monoclinic HgCdS<sub>2</sub> (P2<sub>1</sub>/m, No. 11) by r2SCAN+rVV10 => conduction-band effective mass along b 0.13 m_e, electron effective mass at 17° from the normal to the bc plane 0.19 m_e, electron effective mass m<sub>e</sub>* at 17° from c 0.46 m_e
Cs2SiB4S9 (C2) by r2SCAN+rVV10 => effective electron mass at 6° to the ab-plane normal 1.3 m_e, conduction-band effective mass along b 1.5 m_e, m<sub>e</sub>* (6° from [100]) 3.7 m_e
(C6H18N2)Cl2 (P-1) by r2SCAN+rVV10 => effective mass of electrons at an angle of 23° to [1−11] 0.70 m_e, effective mass of electrons at an angle of 15° to [011] 1.1 m_e, m<sub>e</sub>* (16° from [100]) 3.7 m_e
orthorhombic Fe<sub>2</sub>OCl<sub>2</sub> (Fddd, No. 70) by r2SCAN+U => electron effective mass along c 1.2 m_e, conduction-band effective mass along b 2.5 m_e, a-axis electron effective mass 2.8 m_e
monoclinic Li<sub>8</sub>CoN<sub>3</sub> (C2/m, No. 12) by r²SCAN => conduction-band effective mass along b 0.17 m_e, m<sub>e</sub>* (9° from [100]) 0.37 m_e, effective electron mass at 9° to the ab-plane normal 0.40 m_e
kononovite (NaMg(SO<sub>4</sub>)F) by r²SCAN => electron effective mass m<sub>e</sub>* at 23° from c 0.51 m_e, conduction-band effective mass along b 0.51 m_e, electron effective mass at 23° from the normal to the bc plane 0.55 m_e
orthorhombic KAgPuSe<sub>3</sub> (Cmcm, No. 63) by r2SCAN+rVV10 => a-axis electron effective mass 3.9 m_e, electron effective mass along c 10 m_e
Ho-211 (BaHo<sub>2</sub>CuO<sub>5</sub>) by r²SCAN => conduction-band effective mass along b 7.0 m_e, a-axis electron effective mass 14 m_e
rhombohedral Sr<sub>3</sub>Y(BO<sub>3</sub>)<sub>3</sub> (R-3, No. 148) by r²SCAN => electron mass m* in the basal (ab) plane 0.55 m_e, electron effective mass along c 0.67 m_e
C4H2KN3O (P21/c) by r2SCAN+rVV10 => a-axis electron effective mass 4.8 m_e, conduction-band effective mass along b 7.8 m_e
tetragonal Cs<sub>2</sub>KReO<sub>4</sub> (I-4, No. 82) by r²SCAN => electron mass m* in the basal (ab) plane 1.2 m_e, electron effective mass along c 1.8 m_e
monoclinic SrMgBr<sub>4</sub> (P2/m, No. 10) by r2SCAN+rVV10 => conduction-band effective mass along b 0.33 m_e, electron effective mass m<sub>e</sub>* at 3° from c 0.37 m_e, electron effective mass at 3° from the normal to the bc plane 0.52 m_e
Rb4LiPu3O12 (Fmm2) by r²SCAN => conduction-band effective mass along b 2.9 m_e, a-axis electron effective mass 3.4 m_e, electron effective mass along c 32 m_e
orthorhombic BiIrS (Pca2<sub>1</sub>, No. 29) by r²SCAN => conduction-band effective mass along b 0.71 m_e, electron effective mass along c 0.92 m_e, a-axis electron effective mass 1.1 m_e
tetragonal Ca<sub>4</sub>H<sub>6</sub>O (P4<sub>2</sub>/nmc, No. 137) by r²SCAN => electron mass m* in the basal (ab) plane 1.8 m_e, electron effective mass along c 1.2 m_e
triclinic FeSn(BO<sub>3</sub>)<sub>2</sub> (P-1, No. 2) by r2SCAN+U => effective electron mass at 19° to the b* axis 0.52 m_e, m<sub>e</sub>* (11° from [100]) 0.54 m_e, m<sub>e</sub>* (⊥ ab) 1.1 m_e
monoclinic NaMgMnBr<sub>5</sub> (C2/c, No. 15) by r2SCAN+U+rVV10 => electron effective mass m<sub>e</sub>* at 5° from c 0.39 m_e, electron effective mass at 5° from the normal to the bc plane 0.41 m_e, conduction-band effective mass along b 0.43 m_e
rhombohedral PbNb<sub>2</sub>O<sub>6</sub> (R3, No. 146) by r²SCAN => electron mass m* in the basal (ab) plane 11 m_e, electron effective mass along c 40 m_e
triclinic C<sub>14</sub>H<sub>9</sub>Cl<sub>2</sub>N<sub>3</sub>O<sub>3</sub>S (P-1, No. 2) by r2SCAN+rVV10 => effective mass of electrons at an angle of 9° to [110] 4.3 m_e, conduction-band effective mass along the [1−10] axis 28 m_e
tetragonal Ag<sub>2</sub>BeGeS<sub>4</sub> (I-4, No. 82) by r²SCAN => electron mass m* in the basal (ab) plane 0.26 m_e, electron effective mass along c 0.26 m_e
rhombohedral CrGeS<sub>3</sub> (R-3, No. 148) by r2SCAN+rVV10 => electron mass m* in the basal (ab) plane 1.3 m_e, electron effective mass along c 5.8 m_e
orthorhombic Ba<sub>4</sub>AgCuO<sub>6</sub> (Cmcm, No. 63) by r²SCAN => a-axis electron effective mass 2.5 m_e, conduction-band effective mass along b 7.3 m_e, electron effective mass along c 7.4 m_e
hexagonal Rb<sub>2</sub>BO<sub>3</sub> (P6<sub>3</sub>/mmc, No. 194) by r²SCAN => electron mass m* in the basal (ab) plane 7.0 m_e, electron effective mass along c 20 m_e
monoclinic SrGaSbO<sub>5</sub> (C2/c, No. 15) by r²SCAN => conduction-band effective mass along b 0.34 m_e, effective electron mass at 11° to the ab-plane normal 0.35 m_e, m<sub>e</sub>* (11° from [100]) 0.37 m_e